Calculated properties

orthorhombic SrZn (space group No. 62) / r²SCAN+D3(BJ)-ATM / formation energy -0.19 eV per atom
hexagonal dinickel germanide (space group No. 194), As_Ni (11-fold site), 1/24 substitution / PBEsol (remark: doubtful) / substitution energy 2.51 eV
hexagonal Mg3Ir2RhGa3 (10-10) (space group No. 189), 12.6 Å thick / PBEsol / density of states within about 0.2 eV of the Fermi level 0.393 states/eV per atom
monoclinic Cu2SiS3 (space group No. 8) / DD-r²SCANH / calculated widest gap near the Fermi level 2.497 eV / calculated gap between filled and empty levels 2.497 eV; vs measured: Cu2SiS3 (phase not stated): band gap = 2.56 eV
tetragonal tantalum diboride (100) (space group No. 141), 9.5 Å thick / HSE06 (remark: doubtful: it includes the strain energy of another functional's geometry) / surface energy 2.61 J/m²
hexagonal BaIr (11-20) (space group No. 194), 10.9 Å thick / r2SCAN / mean distance to the nearest neighbour 2.810 Å / distance between the film's outermost nuclei 9.130 Å / shortest distance between two atoms 2.413 Å
rhombohedral Ta4Mo3 (space group No. 160) / r2SCAN / density of states within about 0.2 eV of the Fermi level 0.803 states/eV per atom
orthorhombic BaMgSi (space group No. 62), Cu_Mg, 1/8 substitution / HSE06 / calculated widest gap near the Fermi level 0.236 eV / calculated gap between filled and empty levels 0.000 eV
tetragonal SrIrPdGa2 (100) (space group No. 129), 8.7 Å thick / r2SCAN / mean distance to the nearest neighbour 2.603 Å / distance between the film's outermost nuclei 6.804 Å / shortest distance between two atoms 2.436 Å
UHg2 (space group P6/mmm), (11-20) surface, 10.1 Å film / PBEsol / surface energy 1.08 J/m²
hexagonal ruthenium triiodide (space group No. 193), Mn_Ru, 1/6 substitution / rVV10 / substitution energy -0.98 eV
Fe3Pt4Ni2 (space group C2/m), (100) surface, 15.7 Å film / MACE-MPA-0 (machine-learned potential) / surface energy 2.13 J/m²
trigonal copper gallium ditelluride (space group No. 156), I_Te (next to 3 Cu and 1 Ga), 1/18 substitution / SCAN+rVV10 (remark: doubtful: it includes the strain energy of another functional's geometry) / substitution energy 0.23 eV
orthorhombic Y2Cu2Ga (110) (space group No. 65), 11.6 Å thick / vdW-DF (remark: doubtful: it includes the strain energy of another functional's geometry) / surface energy 1.37 J/m²
tetragonal Ti4Pt3NiGe4 (space group No. 115), B_Ge (4-fold site), with 25% boron / r2SCAN / calculated widest gap near the Fermi level 0.673 eV / calculated gap between filled and empty levels 0.000 eV
NaCl-type gallium monotelluride, Bi_Ga, 1/27 substitution / r²SCAN+SOC (remark: doubtful) / density of states within about 0.4 eV of the Fermi level 0.465 states/eV per atom
PdPt2Sb2 (space group R-3m) / r2SCAN / volume 19.9 Å³ per atom
PdPtSi2S6 (space group Cm) / sX-LDA / onset of strong absorption (10 per μm) 2.984 eV / reflectance at 589 nm 23.00 % / refractive index at 589 nm 2.843 / extinction coefficient at 589 nm 0.000 / refractive index at 193 nm 2.590 / extinction coefficient at 193 nm 1.129
rhombohedral Cd8SSeTe6 (space group No. 160), Cd_i[0], vs. pure elements, 48 atoms/cell / PBEsol+D3(BJ) (remark: doubtful: it includes the strain energy of another functional's geometry) / formation energy 1.38 eV
triclinic Sr3Ag3Zn7Ga (space group No. 2), middle dopant–dopant configuration / HSE06 (remark: doubtful: it includes the strain energy of another functional's geometry) / interaction energy of the pair (negative for attraction) 0.014 eV
VMo8 (space group I4/mmm), (110) surface, 13.2 Å film / r2SCAN / mean distance to the nearest neighbour 2.646 Å / distance between the film's outermost nuclei 10.87 Å / shortest distance between two atoms 2.618 Å
trigonal CoPdCuSn (11-20) (space group No. 156), 5.8 Å thick / r2SCAN / mean distance to the nearest neighbour 2.521 Å / distance between the film's outermost nuclei 4.526 Å / shortest distance between two atoms 2.370 Å
monoclinic Hf3Ta4NbC8 (space group No. 8), O_C (site 2 of 8), 1/24 substitution / HSE12 / density of states within about 0.4 eV of the Fermi level 0.208 states/eV per atom
tetragonal Zr2IrPt3Si4 (space group No. 115) / PBEsol / density of states within about 0.4 eV of the Fermi level 0.230 states/eV per atom